1. alpha-Al2O3 (space group R-3c), pair made of O-site N and Al-site Zr, charge -1, spin 1/2, about C1 symmetry, nucleus: Zr with 1 N at 2.06 Å and 5 O at 2.07 to 2.22 Å, part of the defect and with the most spin: DD-PBE0 on HSE06 geometries Voronoi spin population of the atom 0.696 electrons
2. the gas-phase abstraction Ga(C2H5)3 + F → Ga(CH3CH)(C2H5)2 + HF: ωB97M-V//ωB97X-D3(BJ) 298 K reaction enthalpy -169.5 kJ mol⁻¹, ΔG_rxn (100 °C, 1 bar) -179.2 kJ mol⁻¹, ΔG_rxn (200 °C, 1 bar) -182.1 kJ mol⁻¹, ΔG_rxn (300 °C, 1 bar) -185.0 kJ mol⁻¹, ΔG_rxn (400 °C, 1 bar) -187.9 kJ mol⁻¹
3. palladium interstitial in hydrogenated silicon nitride glass (SiN:H), 20 at.% hydrogen, total cell charge 0, mean over cells of the lowest-energy site: HSE06 on r²SCAN geometries (remark: not checked against measurements; the glass is a bond-switching model; the guest binds to a flaw of the glass in some cells) solution energy relative to a free palladium atom -2.07 eV
4. rutile TiO2 (space group P42/mnm), Ni on Ti's site, charge +1, spin 1/2, about C1 symmetry, nucleus: Ti with 6 O at 1.80 to 2.19 Å, 2.19 Å from the atom with the most spin: r²SCAN on HSE06 geometries (remark: not checked against measurements; this charge is never the stable one; the ground state is unsure) CQ(⁴⁷Ti) 31.7 MHz
5. beta-Ga2O3 (space group C2/m), pair made of Ga-site Ca and Ga-site Fe, charge -1, spin 5/2, on the Ga site with 6 O at a mean 2.00 Å and the Ga site with 6 O at a mean 2.00 Å, about C1 symmetry, nucleus: Ga with 4 O at 1.80 to 1.86 Å, 3.33 Å from the atom with the most spin: HSE06 (remark: the isotropic part lacks core polarization) ⁶⁹Ga isotropic hyperfine coupling 12.6 MHz, b(⁶⁹Ga) (axial hf term, A∥ = a + 2b) 1.19 MHz
6. unsupported monolayer h-BN, one impact of a neutral 35 eV Ar atom, normal impact, line of incidence missing the top B by 0.71 Å and the top N by 0.73 Å, substrate at 0 K, z measured downward from the highest host atom, z < 0 above: r²SCAN molecular dynamics (remark: one trajectory, not a mean) projectile depth at 1 fs -3.42 angstrom, projectile depth at 6 fs -2.77 angstrom, projectile depth at 11 fs -2.12 angstrom, projectile depth at 16.4 fs -1.48 angstrom, projectile depth at 21.9 fs -0.99 angstrom, projectile depth at 25.6 fs -0.80 angstrom
7. 6-atom Nb cluster on hydroxylated monoclinic HfO2(-111), with 2.3 terminal OH and 2.3 bridging OH per nm², unreacted adsorbed state: rev-vdW-DF2 (remark: the same calculation in r2SCAN+rVV10 missed its lab check; rests on an intact structure that is metastable against reacting with the surface; the flat form isn't level) total energy difference, heaped or upright configuration minus flat-lying configuration -1.34 eV
8. amorphous Ga-Zn oxide (Ga:Zn = 1:2), Zn atom (with a share of the trapped electrons; neighbours O at 2.01, 2.14 and 2.19 Å; nearest metal Zn at 2.46 Å; 1.97 Å from the defect) at an O vacancy (charge 0; the missing O was bonded to 4 Zn; nearest metals Zn at 1.7 Å, Zn at 1.8 Å, Zn at 2.0 Å, Zn at 3.1 Å and Zn at 3.3 Å): r2SCAN (remark: a learned potential made the glass) gain ΔNs in sphere-integrated s-state occupation, referenced to the same atom in the defect-free system 0.13
9. F elimination from adsorbed SiF2CH3 to adsorbed SiFCH3 on Si-terminated ZrSi2(021) (lattice axes c < a < b): rev-vdW-DF2 Si-F bond length in the transition state (breaking bond) 2.47 angstrom, absolute value of the transition-state imaginary frequency, frozen slab 166 cm⁻¹, q_ads(TS), net Bader charge -0.78 e, zero-point energy contribution to the forward activation barrier -0.04 eV
10. Sr-doped rock-salt CaO (1 Sr replacing Ca in 16 formula units), no external stress: PBEsol (remark: not checked against measurements) excess energy relative to 0.937 rock-salt CaO and 0.063 rock-salt SrO 16.7 meV per formula unit
11. cubic NTi (space group Fm-3m), C at a vacancy trap on the N sublattice: r²SCAN+rVV10 on rescaled r²SCAN geometries (remark: not checked against measurements) log10 of the vacancy concentration per host atom required to trap 50% of the C at 100 °C -97.3, log10 of the vacancy concentration per host atom required to trap 50% of the C at 400 °C -53.6, log10 of the vacancy concentration per host atom required to trap 50% of the C at 800 °C -33.3
12. a-GaZnO (Ga:Zn = 2:1), O atom (bonded to 2 Ga and 1 Zn at 1.84 to 2.07 Å), quenched structure 8, no defects: r²SCAN with semicore states (remark: such values missed their lab check; a learned potential made the glass; the sign means little, as η is near 1) ¹⁷O QCC (C_Q) -4.92 MHz
13. Rh_i in amorphous Si4O5N2, total cell charge 0, mean over cells of the lowest-energy site: PBEsol on r²SCAN geometries (remark: not checked against measurements; a learned potential made the glass) E_sol vs. bulk Rh 2.43 eV, solution energy relative to a free rhodium atom -4.25 eV
14. migration of atomic oxygen into the Ir(211) stepped surface, most weakly bound O adatom at a coverage of 15.1 atoms/nm² (11 per cell), the rest remaining adsorbed, from its most stable surface site to its most stable subsurface site within 2.15 Å of the surface: BEEF-vdW + harmonic transition-state theory on rescaled rev-vdW-DF2 geometries and vibrations (remark: not checked against measurements) lg(k/s⁻¹) at 200 °C -10.5, lg(k/s⁻¹) at 300 °C -6.4, lg(k/s⁻¹) at 400 °C -3.6
15. bixbyite In2O3 (space group Ia-3), Mo on In's site, charge +1, spin 1, on the In site with 6 O at a mean 2.19 Å, about C2 symmetry, nucleus: O with 1 Mo at 2.01 Å and 3 In at 2.24 to 2.30 Å, 2.01 Å from the atom with the most spin, mean of 2 alike: r²SCAN on HSE06 geometries (remark: in a test radical the isotropic part was over 25% off the all-electron value) isotropic hyperfine parameter a for ¹⁷O -1.77 MHz, anisotropic ¹⁷O hyperfine coupling constant b (A∥ = a + 2b) -2.69 MHz
16. Ga-adatom-stabilized clean GaN(000-1)-(2×2) surface, neutral Sb atom on N's site, surface cell area 1.05 nm²: r²SCAN+rVV10 (remark: this method missed its lab check) adatom-bearing-site surface segregation energy relative to the fifth atomic layer (negative if favorable) -4.83 eV, surface segregation energy from the fifth atomic layer to a threefold site (negative if favourable) -4.34 eV, seg. energy (5th → 3rd atomic plane, negative if the 3rd is preferred) -2.40 eV
17. amorphous La2Si2O7, one Kr atom: r²SCAN on r²SCAN+rVV10 geometries (remark: not checked against measurements; a learned potential made the glass; in some cells a lower path may be missing, or the top is approximate, as no saddle converged, or what the saddle joins is unconfirmed, or one of the path's saddles is unconfirmed, so the barrier may be too low, or the energy may include a settling of the glass, or the gas only turns or shifts at the saddle, or counted from a lower form of the glass) median migration energy Em of 5 model cells (deepest site to the peak of the lowest-barrier path across the glass) 3.01 eV
18. monoclinic ZrO2 (P21/c) with uncompensated O vacancies on 3.12% of O sites, Zr32O62 cell, energetically most favorable orientation of this phase when held to the polar phase's (001) plane at 0% equibiaxial strain: PBEsol (remark: not checked against measurements) ΔE vs. polar Pca21 film -39.0 meV per formula unit
19. a single Bi adatom at a B step (with a triangular microfacet) of Al(111): PBEsol (remark: the same calculation in r2SCAN+rVV10 missed its lab check on barriers) hopping activation energy on the upper side of the step, on the terrace 0.154 eV, activation energy for adatom hopping along the foot of the step 0.565 eV, descent saddle-point energy for the hop mechanism, relative to the upper-edge adsorption site 0.394 eV, EES (hopping), descent saddle relative to terrace saddle 0.101 eV
20. an O vacancy in amorphous In-Sb oxide (In:Sb = 5:1), mean over sites, Fermi level at the conduction band minimum, against ½O2: HSE06 (relaxed in HSE06) (remark: a learned potential made the glass; not checked against measurements; some of its traps are shallow in r2SCAN, and may ionise in a larger cell; at some sites another trap is over 1 eV lower) E_f (q = 0) 3.04 eV
21. aqueous conversion of [Bi(NH3)3(H2O)5]³⁺ (distorted dodecahedral, singlet) to [Bi(NH3)3(H2O)3]³⁺ (octahedral, singlet), equation balanced using liquid H2O: PBE0-D3(BJ)/SMD//B3LYP-D4 with no outer waters (remark: not checked against measurements) standard Gibbs energy change (ΔG°, 25 °C) -9.4 kJ mol⁻¹
22. amorphous Ta2O5 between TiN(001) electrodes with 5.2 more O per nm², O atom (bonded to 1 Ti at 1.84 Å and 1 Ta at 1.92 Å with an angle of 153°; 3.5 Å from the defect's centre; 2.0 Å into the amorphous Ta2O5 from the electrode's outer plane) at interstitial H (2.4 Å into the amorphous Ta2O5 from the electrode's outer plane) in a stack: LAK ΔSCF on r²SCAN geometries (remark: atoms' shifts narrowly missed their lab check; one small model of the interface; the oxide's binding energies are probably too high) O 1s XPS peak position in binding energy (EF = 0, calibrated to one measured peak) 530.06 eV
23. solid V(C11H16N)2 (C11H16N has SMILES CN1CCC(c2ccc[cH-]2)CC1), molecular solid, space group: P-1, formula units per primitive cell: 2: r²SCAN+rVV10//rev-vdW-DF2 (remark: the same calculation in rev-vdW-DF2 missed its lab check on differences between like compounds) energy of sublimation in the static-lattice approximation 164.5 kJ mol⁻¹, enthalpy of sublimation at 298 K, estimated as the static sublimation energy minus 2RT 159.5 kJ mol⁻¹
24. ordered Hf0.5Zr0.5O2 (space group Pc), pair made of O-site N and Zr-site Y, polar orthorhombic phase, Hf and Zr in alternate (001) planes, charge +1, spin 1/2, on the O site with 2 Hf and 1 Zr at a mean 2.11 Å, about C1 symmetry, nucleus: O with 1 N at 1.36 Å, 1 Hf at 2.10 Å and 1 Zr at 2.26 Å, 1.36 Å from the atom with the most spin: HSE06 smallest-magnitude principal value of the ¹⁷O hyperfine tensor 16.0 MHz, ¹⁷O A-tensor eigenvalue of intermediate magnitude 19.0 MHz, largest-magnitude principal value of the ¹⁷O hyperfine tensor -103 MHz, core-polarisation term of the isotropic ¹⁷O HFCC 32.3 MHz
25. first activated complex formed as HF splits the gallium–nitrogen bond of Ga(OH)F(H2O)-NHGa(OH)2(H2O) (a cluster mimicking GaN) in aqueous solution, 3 further explicit waters, etchant at 1 mol/L, a path on which the metal first binds the new group; at this point: Ga-F forms: ωB97M-V/SMD//B3LYP-D4 WBI of the Ga–N bond to the leaving group 0.56, IAO charge on the central Ga atom 1.40 e, IAO charge q(N) of the leaving atom -0.95 e, Wiberg bond order of the Ga–F bond being formed 0.09
26. Ru (space group P63/mmc), Mn-H pair (Mn on Ru's site and interstitial H), 96-site supercell, 1.91 Å apart, sharing 4 host neighbours, H beside 5 Ru: r2SCAN closest H-Ru contact 1.92 angstrom
27. zinc-blende AsGa (space group F-43m), Ir in an interstitial position, charge +2, spin 1/2, about Cs symmetry, nucleus: Ga with 4 As at 2.46 to 2.47 Å, 4.14 Å from the atom with the most spin: HSE06 Voronoi spin population of the atom 0.020 electrons, Ns↑ − Ns↓ in the atom's PAW sphere 0.006 electrons, local p-channel spin population (PAW-sphere projection) 0.014 electrons, atomic d spin population ρd (PAW sphere) 0.001 electrons
28. reaction Hf(CH2)(CH3)Cp2* → Hf(CH3)Cp2* + CH2* on Si-terminated HfSi(210) (axes b < c < a): rev-vdW-DF2 Hf-C bond length in the transition state (breaking bond) 3.36 angstrom, absolute value of the transition-state imaginary frequency, frozen slab 28 cm⁻¹, q_ads(TS), net Bader charge -0.90 e, zero-point energy contribution to the forward activation barrier -0.06 eV
29. the aqueous cleavage of the Si-H bond of Si(SiH3)3-H (a cluster model of silicon) by HF2⁻, 2 further explicit waters, etchant at 1 mol/L, associative path: PBE0-D3(BJ)/SMD//B3LYP-D4 (remark: this method missed its lab check) free energy of the pre-reaction complex with respect to the isolated reactants at 25 °C 32.9 kJ mol⁻¹, free energy of the Si–F bond-forming transition state TS1 relative to the isolated reactants at 25 °C 77.5 kJ mol⁻¹, ΔG(separated reactants → intermediate adduct) at 25 °C 69.4 kJ mol⁻¹, relative free energy of the product complex (PC) at 25 °C, with the sum of the isolated reactants set to zero -11.3 kJ mol⁻¹
30. bare Cu2O(111), C atom (in C3H7Cl2Si; bonded to 2 H and 2 C) of reacted Si(nPr)Cl3 (split into C3H7Cl2Si (on Cu and O) and Cl (on Cu)), coverage 0.81 per nm²: HSE06 ΔSCF on r²SCAN+rVV10 geometries (remark: its lab check passed, but had no case like this; another termination may be more stable; the surface is metastable, as it has a lower form; includes a rearrangement of the slab; other products may be lower) BE(C 1s) relative to E_vac of the surface prior to adsorption (single-line experimental calibration) 290.46 eV
31. Al(C2H5)2Cp adsorbed on Al-terminated NiAl(100): optB88-vdW//rev-vdW-DF2 (remark: the same calculation in rev-vdW-DF2 missed its lab check; an adsorbate's ring lies on the surface, and has nearly left its metal) formation energy (against Al(C2H5)2Cp(g)) -2.99 eV, ΔEf (vs. Al(s), CH4(g), H2(g)) 5.43 eV
32. silicon-rich amorphous SiN:H containing 13 at.% hydrogen (modeled as Si52N56H16), reaction Si-H + HBr → Si-Br + H2 of one molecule with one Si-H bond, at one 1.5 Å bond picked for a low transition state and for a low product, with the attacked Si bonded to 1 H, 2 N and 1 Si, and the leaving H to 1 Si: transition-state theory on r²SCAN+rVV10 (remark: not checked against measurements; the glass is a bond-switching model; no tunnelling or back reaction) pre-exponential factor including the ZPE term at 900 °C (log10 of the value in s⁻¹) 13.5